Relaxed structures from a DFT study of Cd on Si's site at the 30° Shockley partial in Si (Fd-3m)

They can include metastable forms and reference structures, such as a clean host or a free molecule. Learned potentials proposed many of the starting structures, and made any amorphous part.

The defect in the dipole's cell (CdSi575), relaxed in r2SCAN:
576
Lattice="20.5541 -18.8822 0.9265 19.5229 18.8822 -0.7957 0 0 15.3992" pbc="T T T"
Si 11.994 9.031 -0.318
Si 27.578 9.813 -0.252
Si 25.374 9.004 -0.172
Si 14.233 9.815 -0.201
Si 14.256 12.184 -0.18
Si 16.549 3.534 -0.083
Si 23.222 3.524 -0.065
Si 16.502 5.89 -0.149
Si 23.188 5.876 -0.114
Si 18.729 6.667 -0.119
Si 25.408 6.651 -0.15
Si 18.709 9.024 -0.135
Si 20.935 9.803 -0.129
Si 20.941 12.16 -0.102
Si 23.161 12.944 -0.127
Si 16.5 12.955 -0.115
Si 23.193 15.301 -0.063
Si 21.013 2.738 -0.044
Si 16.556 15.315 -0.042
Si 18.799 16.106 -0.016
Si 12.377 -0.409 0.14
Si 18.909 -0.398 0.081
Si 14.549 0.391 0.068
Si 21.112 0.384 0.062
Si 12.421 -2.776 0.266
Si 25.758 -2.749 0.254
Si 28.089 -6.662 0.402
Si 10.29 -6.034 0.436
Si 10.283 -3.725 0.437
Si 30.327 -3.443 0.444
Si 30.323 -5.835 0.503
Si 8.053 -6.734 0.564
Si 5.877 -2.776 0.674
Si 32.595 -2.71 0.823
Si 5.95 -0.394 0.85
Si 3.785 0.407 0.941
Si 39.545 -0.407 1.066
Si 37.353 0.399 1.117
Si 4.063 2.762 1.161
Si 6.331 3.529 1.243
Si 32.811 -0.366 1.287
Si 6.378 5.894 1.318
Si 30.979 2.84 1.42
Si 33.149 3.61 1.37
Si 33.159 5.952 1.46
Si 8.627 6.648 1.518
Si 28.746 6.671 1.638
Si 28.708 9.028 1.643
Si 10.876 9.843 1.579
Si 9.184 -0.625 1.718
Si 10.948 2.694 1.68
Si 13.137 5.881 1.681
Si 15.358 9.033 1.737
Si 13.172 3.518 1.762
Si 26.566 3.504 1.823
Si 19.848 5.88 1.814
Si 26.54 5.862 1.768
Si 15.368 6.67 1.76
Si 22.068 6.659 1.807
Si 22.044 9.012 1.792
Si 17.591 9.811 1.785
Si 24.262 9.791 1.757
Si 24.258 12.141 1.779
Si 17.607 12.171 1.813
Si 19.837 12.952 1.831
Si 24.469 0.378 1.942
Si 17.679 2.745 1.865
Si 24.352 2.734 1.855
Si 19.897 3.525 1.872
Si 19.885 15.31 1.901
Si 22.112 16.104 1.885
Si 15.595 -0.398 2.042
Si 22.264 -0.406 1.976
Si 28.825 -0.369 1.951
Si 11.244 0.368 2.037
Si 17.8 0.393 2.005
Si 17.957 -16.113 2.087
Si 20.186 -15.32 2.075
Si 20.242 -12.963 2.146
Si 20.175 -3.536 2.112
Si 15.725 -2.751 2.128
Si 22.392 -2.759 2.118
Si 22.472 -12.18 2.165
Si 15.84 -12.148 2.191
Si 15.835 -9.799 2.223
Si 22.489 -9.821 2.195
Si 18.048 -9.022 2.187
Si 24.722 -9.042 2.242
Si 18.019 -6.669 2.177
Si 24.709 -6.681 2.222
Si 13.574 -5.902 2.241
Si 20.235 -5.891 2.168
Si 13.527 -3.549 2.191
Si 26.901 -3.528 2.221
Si 30.875 0.669 2.231
Si 11.399 -9.066 2.348
Si 26.942 -5.891 2.299
Si 9.169 -2.885 2.329
Si 29.129 -2.698 2.301
Si 29.202 -9.851 2.402
Si 11.378 -6.726 2.37
Si 31.449 -6.656 2.463
Si 6.945 -5.961 2.505
Si 6.962 -3.621 2.549
Si 33.695 -5.896 2.661
Si 33.737 -3.527 2.735
Si 7.254 0.364 2.698
Si 36.008 -2.769 2.816
Si 2.714 -0.408 2.859
Si 0.523 0.398 2.909
Si 36.278 -0.414 3.037
Si 34.112 0.39 3.13
Si 7.477 2.705 3.151
Si 34.17 2.769 3.284
Cd 29.748 3.682 3.436
Si 32.119 6.794 3.411
Si 9.747 3.433 3.536
Si 9.754 5.825 3.477
Si 11.994 9.032 3.532
Si 29.924 6.154 3.587
Si 11.989 6.651 3.578
Si 14.231 9.818 3.65
Si 27.593 9.796 3.588
Si 14.316 2.737 3.729
Si 16.496 5.885 3.701
Si 23.193 5.875 3.728
Si 18.724 6.665 3.73
Si 25.407 6.661 3.679
Si 18.709 9.023 3.712
Si 25.378 9.013 3.67
Si 20.934 9.805 3.718
Si 14.251 12.189 3.673
Si 20.947 12.162 3.744
Si 23.17 12.946 3.719
Si 16.494 12.958 3.741
Si 27.615 0.294 3.848
Si 27.534 2.606 3.776
Si 21.03 2.741 3.805
Si 16.542 3.527 3.768
Si 23.241 3.521 3.783
Si 16.544 15.318 3.816
Si 23.215 15.305 3.781
Si 18.785 16.107 3.839
Si 25.46 -0.477 3.917
Si 18.956 -0.391 3.921
Si 14.437 0.387 3.949
Si 21.16 0.389 3.901
Si 21.274 -16.116 3.991
Si 16.863 -15.312 4.035
Si 23.517 -15.323 4.019
Si 19.061 -2.743 4.028
Si 12.224 -0.428 4.047
Si 16.918 -12.957 4.104
Si 23.577 -12.964 4.093
Si 19.138 -12.176 4.08
Si 19.144 -9.82 4.111
Si 21.366 -9.044 4.117
Si 21.34 -6.692 4.103
Si 16.918 -5.874 4.104
Si 23.562 -5.923 4.132
Si 23.499 -3.577 4.067
Si 16.855 -3.526 4.052
Si 12.415 -2.774 4.123
Si 25.712 -2.802 4.111
Si 25.82 -12.189 4.16
Si 12.558 -9.773 4.244
Si 25.845 -9.821 4.182
Si 14.753 -8.988 4.161
Si 14.712 -6.65 4.155
Si 28.085 -9.04 4.299
Si 28.091 -6.661 4.252
Si 10.248 -5.918 4.293
Si 30.328 -5.84 4.35
Si 10.225 -3.556 4.3
Si 30.338 -3.451 4.287
Si 8.051 -6.736 4.409
Si 5.918 -2.794 4.514
Si 6.13 -0.431 4.636
Si 32.614 -2.716 4.653
Si 3.922 0.39 4.744
Si 30.885 0.672 4.732
Si 32.947 -0.374 5.021
Si 39.488 -0.407 4.954
Si 37.295 0.4 5.017
Si 4.082 2.754 4.999
Si 6.346 3.519 5.076
Si 33.093 3.645 5.217
Si 6.387 5.887 5.159
Si 33.159 5.978 5.33
Si 8.633 6.646 5.363
Si 10.876 9.844 5.43
Si 10.922 2.681 5.545
Si 13.128 5.87 5.534
Si 28.723 6.718 5.513
Si 28.696 9.06 5.517
Si 30.943 2.844 5.559
Si 13.157 3.502 5.616
Si 26.525 5.872 5.588
Si 15.362 6.663 5.609
Si 22.069 6.659 5.649
Si 15.356 9.027 5.584
Si 22.042 9.012 5.638
Si 17.591 9.806 5.633
Si 24.26 9.79 5.602
Si 24.253 12.139 5.631
Si 28.959 -0.362 5.693
Si 17.683 2.747 5.71
Si 24.319 2.733 5.735
Si 19.899 3.526 5.717
Si 26.516 3.513 5.66
Si 19.849 5.881 5.66
Si 17.611 12.165 5.659
Si 19.842 12.951 5.676
Si 19.893 15.309 5.743
Si 22.122 16.105 5.724
Si 15.63 -0.398 5.847
Si 17.826 0.394 5.826
Si 24.43 0.377 5.84
Si 17.946 -16.113 5.942
Si 20.177 -15.318 5.928
Si 22.236 -0.409 5.862
Si 20.238 -12.961 5.999
Si 22.468 -12.176 6.018
Si 15.845 -12.144 6.049
Si 22.488 -9.817 6.046
Si 18.047 -9.021 6.044
Si 18.016 -6.669 6.034
Si 20.232 -5.893 6.023
Si 13.534 -3.552 6.042
Si 20.171 -3.539 5.968
Si 15.731 -2.751 5.97
Si 22.385 -2.762 5.974
Si 11.088 0.349 5.987
Si 15.833 -9.795 6.08
Si 24.722 -9.038 6.096
Si 24.713 -6.676 6.073
Si 13.58 -5.903 6.086
Si 26.912 -3.519 6.069
Si 29.151 -2.691 6.137
Si 11.398 -9.064 6.175
Si 11.382 -6.727 6.175
Si 26.949 -5.885 6.15
Si 29.203 -9.852 6.251
Si 31.445 -6.654 6.316
Si 9.143 -2.875 6.306
Si 6.939 -5.963 6.354
Si 6.943 -3.625 6.425
Si 33.688 -5.889 6.515
Si 33.726 -3.516 6.596
Si 35.99 -2.758 6.675
Si 2.776 -0.407 6.655
Si 0.583 0.397 6.718
Si 7.09 0.393 6.651
Si 36.141 -0.392 6.925
Si 9.14 -0.622 6.96
Si 33.929 0.435 7.029
Si 7.449 2.723 7.019
Si 34.135 2.799 7.141
Si 9.748 5.831 7.33
Si 32.035 6.725 7.276
Si 9.732 3.442 7.391
Si 29.816 3.564 7.448
Si 29.833 5.923 7.409
Si 11.986 6.651 7.429
Si 11.994 9.031 7.381
Si 27.568 9.831 7.441
Si 16.502 5.89 7.549
Si 25.399 6.657 7.517
Si 25.369 9.009 7.517
Si 14.233 9.815 7.496
Si 14.257 12.185 7.515
Si 27.833 0.409 7.641
Si 14.33 2.739 7.575
Si 27.635 2.752 7.582
Si 16.549 3.534 7.616
Si 23.205 3.523 7.643
Si 23.181 5.877 7.576
Si 18.729 6.667 7.578
Si 18.71 9.024 7.562
Si 20.935 9.804 7.567
Si 20.941 12.161 7.595
Si 23.161 12.944 7.57
Si 16.501 12.955 7.583
Si 23.194 15.301 7.635
Si 25.622 -0.403 7.738
Si 21.002 2.737 7.663
Si 16.557 15.315 7.655
Si 18.8 16.106 7.682
Si 21.287 -16.116 7.831
Si 12.378 -0.409 7.84
Si 18.908 -0.399 7.784
Si 14.55 0.391 7.768
Si 21.111 0.383 7.766
Si 16.851 -15.309 7.881
Si 23.528 -15.325 7.858
Si 23.584 -12.966 7.936
Si 19.14 -12.171 7.934
Si 16.838 -3.536 7.906
Si 23.528 -3.54 7.916
Si 19.045 -2.752 7.881
Si 16.919 -12.954 7.962
Si 25.826 -12.196 8.004
Si 19.152 -9.814 7.964
Si 25.847 -9.827 8.03
Si 14.713 -9.028 8.015
Si 21.375 -9.033 7.969
Si 14.684 -6.679 8.01
Si 21.356 -6.676 7.954
Si 16.894 -5.889 7.958
Si 23.581 -5.897 7.982
Si 12.421 -2.776 7.966
Si 25.754 -2.752 7.957
Si 12.499 -9.811 8.098
Si 28.085 -9.043 8.149
Si 28.089 -6.663 8.104
Si 10.289 -6.032 8.137
Si 10.283 -3.724 8.137
Si 30.326 -3.443 8.145
Si 30.323 -5.835 8.203
Si 8.049 -6.721 8.259
Si 5.877 -2.776 8.371
Si 32.596 -2.71 8.524
Si 5.951 -0.394 8.548
Si 3.786 0.407 8.639
Si 39.546 -0.407 8.762
Si 37.354 0.399 8.811
Si 4.066 2.761 8.857
Si 6.334 3.528 8.941
Si 32.816 -0.367 8.973
Si 6.38 5.893 9.017
Si 33.109 3.617 9.118
Si 33.139 5.954 9.179
Si 8.628 6.647 9.217
Si 28.697 6.733 9.322
Si 28.687 9.068 9.338
Si 10.877 9.842 9.278
Si 9.184 -0.624 9.416
Si 10.948 2.695 9.379
Si 30.905 2.876 9.374
Si 13.138 5.882 9.38
Si 26.507 5.895 9.445
Si 15.358 9.034 9.435
Si 13.172 3.518 9.462
Si 26.534 3.541 9.508
Si 19.847 5.881 9.513
Si 15.369 6.671 9.459
Si 22.067 6.661 9.502
Si 22.041 9.014 9.49
Si 17.592 9.81 9.484
Si 24.259 9.792 9.452
Si 24.256 12.142 9.477
Si 17.607 12.17 9.511
Si 19.838 12.951 9.53
Si 28.822 -0.382 9.645
Si 24.472 0.388 9.646
Si 17.672 2.745 9.567
Si 24.337 2.742 9.562
Si 19.887 3.526 9.576
Si 19.886 15.309 9.6
Si 22.113 16.102 9.584
Si 15.593 -0.398 9.743
Si 22.267 -0.403 9.681
Si 11.243 0.369 9.736
Si 17.797 0.392 9.706
Si 17.956 -16.114 9.78
Si 20.186 -15.319 9.767
Si 20.245 -12.963 9.847
Si 20.176 -3.536 9.814
Si 15.723 -2.752 9.829
Si 22.394 -2.755 9.82
Si 15.828 -12.153 9.901
Si 22.474 -12.179 9.865
Si 15.826 -9.804 9.928
Si 22.49 -9.82 9.896
Si 18.042 -9.024 9.891
Si 24.722 -9.042 9.944
Si 18.017 -6.671 9.879
Si 24.71 -6.68 9.923
Si 13.571 -5.902 9.943
Si 20.234 -5.89 9.87
Si 13.526 -3.55 9.893
Si 26.901 -3.529 9.922
Si 26.941 -5.892 10.002
Si 9.168 -2.883 10.029
Si 29.124 -2.707 10.003
Si 30.883 0.61 9.956
Si 29.203 -9.853 10.102
Si 11.389 -9.06 10.05
Si 11.376 -6.723 10.073
Si 31.451 -6.657 10.162
Si 6.942 -5.954 10.204
Si 6.959 -3.617 10.248
Si 33.699 -5.9 10.359
Si 33.743 -3.535 10.433
Si 7.253 0.363 10.398
Si 36.012 -2.771 10.514
Si 2.715 -0.41 10.558
Si 0.524 0.397 10.607
Si 36.287 -0.416 10.732
Si 34.122 0.387 10.822
Si 7.476 2.704 10.85
Si 34.204 2.769 10.988
Si 32.031 6.723 11.121
Si 9.746 3.433 11.236
Si 29.779 3.733 11.223
Si 9.754 5.824 11.176
Si 29.79 6.038 11.25
Si 11.994 9.032 11.232
Si 11.989 6.65 11.278
Si 14.232 9.817 11.349
Si 27.581 9.816 11.292
Si 14.313 2.738 11.429
Si 27.648 2.769 11.427
Si 16.497 5.887 11.401
Si 23.185 5.881 11.429
Si 18.726 6.666 11.431
Si 25.396 6.671 11.38
Si 18.709 9.023 11.413
Si 25.371 9.021 11.37
Si 20.935 9.804 11.419
Si 14.253 12.186 11.372
Si 20.947 12.162 11.444
Si 23.171 12.944 11.42
Si 16.495 12.956 11.44
Si 27.695 0.401 11.544
Si 21.021 2.741 11.506
Si 16.538 3.529 11.47
Si 23.228 3.527 11.485
Si 16.546 15.316 11.516
Si 23.215 15.303 11.481
Si 18.787 16.105 11.539
Si 18.953 -0.395 11.621
Si 25.522 -0.4 11.617
Si 14.435 0.388 11.649
Si 21.157 0.388 11.603
Si 21.28 -16.118 11.682
Si 16.888 -15.31 11.73
Si 23.521 -15.323 11.714
Si 19.055 -2.749 11.728
Si 12.223 -0.427 11.747
Si 16.924 -12.955 11.805
Si 23.581 -12.964 11.792
Si 19.143 -12.17 11.78
Si 19.15 -9.814 11.811
Si 21.373 -9.033 11.817
Si 21.352 -6.676 11.803
Si 16.904 -5.89 11.805
Si 23.577 -5.898 11.832
Si 16.848 -3.538 11.753
Si 23.524 -3.542 11.767
Si 12.413 -2.772 11.823
Si 25.744 -2.747 11.809
Si 25.822 -12.189 11.859
Si 12.512 -9.829 11.944
Si 25.847 -9.821 11.882
Si 14.717 -9.025 11.862
Si 14.694 -6.676 11.855
Si 28.087 -9.041 11.999
Si 28.094 -6.661 11.952
Si 10.245 -5.913 11.994
Si 30.332 -5.84 12.049
Si 10.224 -3.552 12.001
Si 30.344 -3.452 11.988
Si 8.045 -6.722 12.112
Si 5.917 -2.795 12.217
Si 6.129 -0.432 12.338
Si 32.628 -2.728 12.355
Si 3.921 0.389 12.444
Si 30.931 0.608 12.406
Si 32.986 -0.397 12.724
Si 39.49 -0.409 12.653
Si 37.298 0.397 12.716
Si 4.081 2.753 12.699
Si 6.344 3.518 12.775
Si 33.138 3.615 12.93
Si 6.387 5.886 12.859
Si 30.934 2.868 13.009
Si 33.148 5.952 13.015
Si 8.633 6.645 13.062
Si 10.876 9.843 13.129
Si 10.92 2.681 13.245
Si 13.128 5.871 13.234
Si 28.701 6.729 13.215
Si 28.691 9.063 13.209
Si 13.155 3.503 13.317
Si 26.507 5.894 13.304
Si 15.362 6.664 13.31
Si 15.356 9.028 13.285
Si 22.043 9.012 13.341
Si 17.591 9.806 13.334
Si 24.261 9.788 13.311
Si 24.253 12.138 13.335
Si 28.988 -0.358 13.395
Si 17.68 2.747 13.41
Si 24.339 2.743 13.417
Si 19.895 3.527 13.419
Si 26.537 3.542 13.354
Si 19.851 5.882 13.363
Si 22.071 6.66 13.357
Si 17.611 12.165 13.36
Si 19.842 12.95 13.377
Si 19.893 15.308 13.444
Si 22.122 16.104 13.425
Si 15.628 -0.399 13.546
Si 17.823 0.394 13.525
Si 24.441 0.389 13.538
Si 17.975 -16.117 13.631
Si 20.197 -15.318 13.621
Si 22.245 -0.403 13.558
Si 20.244 -12.96 13.696
Si 15.834 -12.151 13.742
Si 22.472 -12.173 13.716
Si 22.492 -9.814 13.744
Si 18.043 -9.023 13.741
Si 18.016 -6.671 13.732
Si 20.232 -5.89 13.721
Si 13.532 -3.553 13.74
Si 20.175 -3.536 13.666
Si 15.729 -2.752 13.669
Si 22.391 -2.755 13.673
Si 11.086 0.349 13.687
Si 15.828 -9.803 13.776
Si 24.725 -9.034 13.794
Si 24.717 -6.671 13.771
Si 13.576 -5.905 13.784
Si 26.951 -5.88 13.846
Si 26.918 -3.512 13.766
Si 29.153 -2.69 13.835
Si 11.391 -9.065 13.874
Si 11.38 -6.729 13.873
Si 29.204 -9.854 13.95
Si 31.446 -6.656 14.017
Si 9.142 -2.874 14.007
Si 6.938 -5.964 14.062
Si 6.943 -3.626 14.129
Si 33.691 -5.895 14.218
Si 33.729 -3.526 14.299
Si 35.992 -2.762 14.374
Si 2.775 -0.408 14.356
Si 0.581 0.397 14.42
Si 7.088 0.393 14.352
Si 36.148 -0.397 14.629
Si 9.139 -0.621 14.662
Si 33.941 0.429 14.742
Si 7.446 2.723 14.721
Si 34.201 2.79 14.823
Si 29.844 3.536 14.975
Si 9.746 5.83 15.031
Si 32.039 6.716 14.962
Si 9.73 3.442 15.092
Si 29.844 5.894 15.08
Si 11.985 6.651 15.129
Si 27.848 0.415 15.336
Si 14.329 2.738 15.275
Si 27.663 2.758 15.266
Si 25.634 -0.4 15.435
Si 21.287 -16.117 15.534
Si 16.892 -15.313 15.568
Si 23.528 -15.326 15.559
Si 23.583 -12.966 15.636
Si 19.143 -12.17 15.629
Si 16.839 -3.536 15.603
Si 23.532 -3.538 15.614
Si 19.046 -2.751 15.578
Si 16.924 -12.955 15.65
Si 25.826 -12.196 15.703
Si 19.154 -9.813 15.659
Si 25.847 -9.827 15.728
Si 14.713 -9.029 15.711
Si 21.376 -9.031 15.666
Si 14.684 -6.68 15.706
Si 21.358 -6.674 15.651
Si 16.894 -5.889 15.655
Si 23.583 -5.895 15.68
Si 12.501 -9.82 15.791
Si 28.085 -9.043 15.847
